DFT results

Formula, Symmetry, Functional, Result
NaLaRhH₅, "P4/nmm, No. 129", DFT (r2SCAN), mh* (ab plane) 1.0 mₑ; c-axis hole effective mass 1.2 mₑ
Zr₃Ag₄, "I4/mmm, No. 139", DFT (r2SCAN), number of electrons per f.u. not assigned to any atom 0.22
BaNi2Al5, Immm, DFT (r2SCAN), G-modulus 56.9 GPa; elastic modulus 136 GPa; lateral contraction ratio ν 0.19; theoretical density 4.42 g/cm³; hydrostatic bulk modulus 71.3 GPa; universal anisotropic index 0.33
Li₄SrAs₂, "R3̄m, No. 166", hybrid DFT (HSE06), calculated minimum direct band gap 2.12 eV; calculated Eg^SOC 1.39 eV
LiErW₂O₈, "P2/c, No. 13", DFT (r2SCAN), incompressibility 98 GPa
Hf₃IrAl₃Si₂, "P6̄2m, No. 189", DFT (r2SCAN), "unscreened plasma frequency 3.09 eV; root-mean-square Fermi velocity 3.22 ×10⁵ m/s; ρ0λ product 19.9 ×10⁻¹⁶ Ω m²; ωp,min 2.23 eV; ħω_p (max) 3.44 eV; ρ0λ along the best axis 16.9 ×10⁻¹⁶ Ω m²"
L21 Co₂CrSi, -, DFT (r2SCAN), unscreened Drude plasma energy 3.06 eV; energy of the lowest-lying plasmon 21.39 eV; absorptance averaged over the solar spectrum in the opaque limit 52 %; T_vis of a 10 nm film 24 %; interband ε2 averaged over 800–2500 nm 20
ScRu4ZnGa2, P4/mmm, DFT (r2SCAN), wavelength of the reflectance dip 560 nm; dip reflectance 38 %
PaVO₄F, "C2/m, No. 12", DFT (r2SCAN), avg. Bader charge (Pa) 3.11 e; avg. Bader charge (V) 2.14 e; avg. Bader charge (O) -1.13 e; avg. Bader charge (F) -0.74 e
KNpF₄, "Cmmm, No. 65", DFT (r2SCAN), net magnetic moment μ 0.0 μB per atom
K₂ZnCr₄O₁₄·2H₂O, "P1̄, No. 2", DFT (r2SCAN), second-order elastic constant C24 6.9 GPa; second-order elastic constant C25 -2.5 GPa; second-order elastic constant C26 -1.0 GPa; second-order elastic constant C34 -5.6 GPa; second-order elastic constant C35 2.0 GPa; second-order elastic constant C36 -4.3 GPa
LiMnIO6, P312, DFT (r2SCAN), energy above the hull (EAH) 18 meV/atom; atomisation energy per atom 3.78 eV per atom; theoretical density 4.72 g/cm³; heat of formation with spin-orbit effects included -1.201 eV per atom
iron(III) selenite, "P6₃/m, No. 176", r2SCAN+U, Curie–Weiss temperature -108 K
Sb₂PoSe₂, "R3m, No. 160", DFT (r2SCAN), "Eg (r2SCAN, no SOC) 0.53 eV"
Ag₃SeF, "R3, No. 146", DFT (r2SCAN), incompressibility 45 GPa
gallium sesquiselenide, "P6₁22, No. 178", r2SCAN+rVV10, me* in the ab plane 0.17 mₑ; me*[001] 0.21 mₑ
Tl₂CuI₃, "Pnnm, No. 58", r2SCAN+rVV10, energy separation between the two highest valence bands 0.00 eV
Sc2Ru2Ga, Immm, DFT (r2SCAN), interband ε2 averaged over 800–2500 nm 35
Cs₂PaNp₃O₁₂, "P1̄, No. 2", r2SCAN+U, μ_0M_s 0.066 T
CrTaSe₄, "P2/m, No. 10", r2SCAN+rVV10, Cr 3d PDOS per atom integrated over occupied states 4.8; occupied Cr 3d band centre relative to EF -2.32 eV; Ta 5d PDOS per atom integrated over occupied states 3.6; Se 4p PDOS per atom integrated over occupied states 4.4; occupied Se 4p band centre relative to EF -3.07 eV
Y₈MgS₄, "I4/m, No. 87", r2SCAN+rVV10, ρλ along the worst axis 33.4 ×10⁻¹⁶ Ω m²
Hf₃CuZn₁₂, "P4/mmm, No. 123", DFT (r2SCAN), Hf 5d PDOS per atom integrated over occupied states 4.1; occupied Hf 5d band centre relative to EF -1.91 eV; Cu 3d PDOS per atom integrated over occupied states 9.8; occupied Cu 3d band centre relative to EF -3.55 eV; Zn 3d PDOS per atom integrated over occupied states 10; occupied Zn 3d band centre relative to EF -7.39 eV
AgMnScCl₆, "P3̄1c, No. 163", r2SCAN+U, volume 24 Å^3/atom
La₃Au₃Sb₄, "I4̄3d, No. 220", r2SCAN+rVV10, E_f -1.1 eV per atom
BaPdAuBi2, P21/m, r2SCAN+rVV10, avg. Bader vol. (Ba) 27.7 Å^3; avg. Bader vol. (Pd) 22.6 Å^3; avg. Bader vol. (Au) 28.7 Å^3; avg. Bader vol. (Bi) 28.8 Å^3
Fr₂Pd₃NpS₆, "Fmmm, No. 69", r2SCAN+rVV10, band center ε_3p − E_VBM of occupied S states -2.47 eV
WCoRu₂, "P4/mmm, No. 123", DFT (r2SCAN), avg. Bader charge (W) 0.87 e; avg. Bader charge (Co) -0.07 e; avg. Bader charge (Ru) -0.40 e
Ca₈PtN₄, "F4̄3m, No. 216", DFT (r2SCAN), "Eg (r2SCAN, no SOC) 0.65 eV"
Fe₂RhPd₅, "Pbam, No. 55", DFT (r2SCAN), DOS(EF) 0.57 per eV per atom
TaFeRu₂, "P4/mmm, No. 123", DFT (r2SCAN), E_f -0.3 eV per atom
LaIrF₆, "P3̄1c, No. 163", r2SCAN shifted to the HSE06 gap, direct absorption onset at α = 1 μm⁻¹ 4.66 eV; calculated offset of the absorption onset above the band gap 0.03 eV; direct absorption onset at α = 10 μm⁻¹ 5.48 eV; direct absorption coefficient at 589 nm 0.00 per μm; η_max of an ideal 0.5 μm thick solar cell (direct transitions only) 0.0 %
Nb₂AuAl, "I4/mmm, No. 139", DFT (r2SCAN), avg. Bader charge (Nb) 0.62 e; avg. Bader charge (Au) -2.07 e; avg. Bader charge (Al) 0.83 e